unfunctionalized (0001) face of hexagonal La₂O₃, B atom (in B2H6; bonded to 3 H, and to O of the surface) of reacted B2H6 (rearranged), 0.83 nm⁻² coverage
functional: r2SCAN+rVV10
remark: other products may be lower
shortest B-H bond distance: 1.23 angstrom
maximum bond distance r_max(B–H): 1.34 angstrom
interatomic distance of the B-O bond (adsorbate to substrate): 1.43 angstrom
z coordinate relative to the highest non-hydrogen atom of the slab without adsorbate: 1.5 angstrom

reaction HCOOH* → HCOO* + H* on Mo(110) with 1.1 toluene per nm² preadsorbed, A = 1.75 nm²
functional: harmonic transition-state theory on RPBE//rev-vdW-DF2
log10 of the forward rate coefficient in s⁻¹ at 200 °C: 8.4
log10 of the forward rate coefficient in s⁻¹ at 300 °C: 9.2
log10 of the forward rate coefficient in s⁻¹ at 400 °C: 9.8
log10 of the backward rate constant in site⁻¹ s⁻¹ at 300 °C and unit coverages: -1.8

gaseous Nb(O)Me, name: methyloxoniobium
functional: binary-encounter-Bethe (BEB) theory on G0W0 levels//ωB97X-D3(BJ)
remark: not checked against measurements
electron-impact TICS at 50 eV: 10.6 Å²
electron-impact TICS at 70 eV: 11.0 Å²
electron-impact TICS at 100 eV: 10.7 Å²
electron-impact TICS at 200 eV: 8.44 Å²
electron-impact TICS at 500 eV: 4.97 Å²
electron-impact TICS at 1000 eV: 3.02 Å²

amorphous In-Ga-O with In:Ga = 2:1, O atom (bonded to 3 In and 1 Ga; 3.59 Å from the defect) at interstitial H (charge +1; as a hydroxyl; nearest metals In at 2.5 Å, In at 2.6 Å, In at 2.8 Å, Ga at 2.9 Å and In at 3.0 Å)
functional: LAK on r2SCAN geometries
remark: such values missed their lab check; a learned potential made the glass; includes a lasting rearrangement of the glass
C_Q (e²qQ/h) of ¹⁷O: 1.45 MHz